Calculated properties

Q: What does vdW-DF-cx give for monoclinic GaSc3Y2N6 (C2/m)?
A: The computed E_gap is 0.29 eV.

Q: What does rev-vdW-DF2 give for a two-dimensional (2D) nanosheet of monoclinic Sn3TaSSe7 (Pm) (N = 2 layers)?
A: The computed E_gap is 0.00 eV.